crystal; symmetry; system; theory; remark; result
α-quartz SiO2; P3221; Ga on Si's site, in its lowest form at each charge; DD-r2SCAN; "the supercell may bias an open shell's anisotropy; not checked against measurements"; "biaxial strain coefficient of the formation energy, (001) plane, tensile strain positive, charge state q = 0 -48 meV/%; strain sensitivity of the defect formation energy under [100] uniaxial tensile stress, signed minimum over orientations (q = 0) -32 meV/%; highest slope of formation energy vs. tensile strain among defect orientations, uniaxial stress along [100], charge 0 1 meV/%"
m-HfO2; -; hydrogen–titanium complex (H_i–Ti_Hf), ground-state configuration in each charge state; r²SCAN; "the pair may not be bound; the supercell may bias an open shell's anisotropy; not checked against measurements"; "sensitivity of the defect formation energy to biaxial tensile strain in the (001) plane, charge state -2, electron chemical potential at the VBM -76 meV/%; formation energy strain slope, uniaxial tension ∥ [100], q = -2, EF − E_VBM = 0 -115 meV/%"
alpha-Al2O3; R-3c; substitutional nickel impurity at the aluminum site (Ni_Al), ground-state configuration in each charge state; DD-r2SCAN; "the supercell may bias an open shell's anisotropy; not checked against measurements"; "biaxial strain coefficient of the formation energy, (001) plane, tensile strain positive, charge state q = 0 -34 meV/%; strain sensitivity of the defect formation energy under [100] uniaxial tensile stress, signed minimum over orientations (q = 0) -43 meV/%; highest slope of formation energy vs. tensile strain among defect orientations, uniaxial stress along [100], charge 0 12 meV/%"
A-type La2O3; -; substitutional carbon impurity at the oxygen site (C_O), ground-state configuration in each charge state; DD-r2SCAN; "the supercell may bias an open shell's anisotropy; not checked against measurements"; "sensitivity of the defect formation energy to biaxial tensile strain in the (001) plane, charge state -1, electron chemical potential at the VBM -54 meV/%; formation energy strain slope, uniaxial tension ∥ [100], q = -1, EF − E_VBM = 0 -10 meV/%"
beta-Si3N4; -; interstitial oxygen atom (O_i), ground-state configuration in each charge state; DD-r2SCAN; "the supercell may bias an open shell's anisotropy; not checked against measurements"; "sensitivity of the defect formation energy to biaxial tensile strain in the (001) plane, charge state +1, electron chemical potential at the VBM -397 meV/%; rate of change of the formation energy with uniaxial-stress tensile strain along [100], q = +1, Fermi energy at the valence band edge, lowest value over orientations -176 meV/%; maximum strain derivative of the defect formation energy over orientations, uniaxial tension along [100], charge state +1, Fermi level at the VBM -47 meV/%"
beta-Ga2O3; C2/m; N on O's site next to a vacancy of Ga, in its lowest form at each charge; DD-r2SCAN; "the supercell may bias an open shell's anisotropy; not checked against measurements"; "sensitivity of the defect formation energy to biaxial tensile strain in the (001) plane, charge state +3, electron chemical potential at the VBM 119 meV/%; formation energy strain slope, uniaxial tension ∥ [100], q = +3, EF − E_VBM = 0 -4 meV/%"
HfZrO4; Pc; Si on Hf's site, an ordered alloy, in its lowest form at each charge; DD-r2SCAN; "the supercell may bias an open shell's anisotropy; not checked against measurements"; "sensitivity of the defect formation energy to biaxial tensile strain in the (001) plane, charge state -1, electron chemical potential at the VBM -72 meV/%; formation energy strain slope, uniaxial tension ∥ [100], q = -1, EF − E_VBM = 0 -1 meV/%"
InGaZnO4; P2/m; substitutional tungsten impurity at the indium site (W_In), cation-ordered structure, lowest-energy configuration for each charge state; HSE; "the supercell may bias an open shell's anisotropy; not checked against measurements"; "sensitivity of the defect formation energy to biaxial tensile strain in the (001) plane, charge state +2, electron chemical potential at the VBM 198 meV/%; formation energy strain slope, uniaxial tension ∥ [100], q = +2, EF − E_VBM = 0 41 meV/%"
zinc-blende ZnS; -; vacancy–vacancy complex (V_Zn–V_Zn), ground-state configuration in each charge state; HSE; "the pair may not be bound; not checked against measurements"; "minimum dE_f/dε over defect orientations for biaxial tensile strain in the (001) plane, q = -3, EF at the VBM 39 meV/%; upper bound over defect orientations of the formation energy change per unit tensile biaxial strain in the (001) plane, charge -3, Fermi level at VBM 50 meV/%; rate of change of the formation energy with uniaxial-stress tensile strain along [110], q = -3, Fermi energy at the valence band edge, lowest value over orientations 10 meV/%; maximum strain derivative of the defect formation energy over orientations, uniaxial tension along [110], charge state -3, Fermi level at the VBM 41 meV/%"
bixbyite Y2O3; -; substitutional aluminum impurity at the yttrium site (Al_Y), ground-state configuration in each charge state; HSE; "the supercell may bias an open shell's anisotropy; not checked against measurements"; "minimum dE_f/dε over defect orientations for biaxial tensile strain in the (001) plane, q = +1, EF at the VBM 83 meV/%; upper bound over defect orientations of the formation energy change per unit tensile biaxial strain in the (001) plane, charge +1, Fermi level at VBM 127 meV/%; rate of change of the formation energy with uniaxial-stress tensile strain along [110], q = +1, Fermi energy at the valence band edge, lowest value over orientations 19 meV/%; maximum strain derivative of the defect formation energy over orientations, uniaxial tension along [110], charge state +1, Fermi level at the VBM 64 meV/%"
monoclinic ZrO2; P21/c; vacancy of O next to a vacancy of O, in its lowest form at each charge; HSE; "the supercell may bias an open shell's anisotropy; not checked against measurements"; "sensitivity of the defect formation energy to biaxial tensile strain in the (001) plane, charge state -1, electron chemical potential at the VBM -62 meV/%; formation energy strain slope, uniaxial tension ∥ [100], q = -1, EF − E_VBM = 0 -57 meV/%"
rutile SnO2; P42/mnm; vacancy of Sn next to interstitial H, in its lowest form at each charge; HSE; "the supercell may bias an open shell's anisotropy; not checked against measurements"; "sensitivity of the defect formation energy to biaxial tensile strain in the (001) plane, charge state -2, electron chemical potential at the VBM -181 meV/%; rate of change of the formation energy with uniaxial-stress tensile strain along [100], q = -2, Fermi energy at the valence band edge, lowest value over orientations -47 meV/%; maximum strain derivative of the defect formation energy over orientations, uniaxial tension along [100], charge state -2, Fermi level at the VBM -28 meV/%"
zircon-type HfSiO4; -; vacancy–vacancy complex (V_O–V_O), ground-state configuration in each charge state; HSE; "the supercell may bias an open shell's anisotropy; not checked against measurements"; "sensitivity of the defect formation energy to biaxial tensile strain in the (001) plane, charge state +1, electron chemical potential at the VBM -9 meV/%; rate of change of the formation energy with uniaxial-stress tensile strain along [100], q = +1, Fermi energy at the valence band edge, lowest value over orientations -38 meV/%; maximum strain derivative of the defect formation energy over orientations, uniaxial tension along [100], charge state +1, Fermi level at the VBM 29 meV/%"
sinoite (Si2N2O); -; substitutional aluminum impurity at the silicon site (Al_Si), ground-state configuration in each charge state; HSEsol; "the supercell may bias an open shell's anisotropy; not checked against measurements"; "sensitivity of the defect formation energy to biaxial tensile strain in the (001) plane, charge state +1, electron chemical potential at the VBM -49 meV/%; formation energy strain slope, uniaxial tension ∥ [100], q = +1, EF − E_VBM = 0 -27 meV/%"